DFT results

Task: estimate the r2SCAN+rVV10//rev-vdW-DF2 result for SiH$_{3}$Cl adsorbed on the mixed cobalt/silicon-terminated (100) face of CoSi already covered with 4.3 PF$_{3}$ species per square nanometer (surface cell area 1.17 nm²) (remark: the slab's lower magnetic state isn't used; a rough estimate, and no saddle; the path's top lies elsewhere).
Answer: energy cost of forcing the molecule through the layer, with respect to the gas 0.01 eV

Q: What does PBEsol on HSE06 geometries give for an Ir substitutional on Zr (IrZr) in monoclinic zirconia (charge 0, spin 1/2, about C1 symmetry, nucleus: Ir with 6 O at 1.94 to 2.12 Å, part of the defect and with the most spin)?
A: The Voronoi spin population of the atom is 0.658 electrons.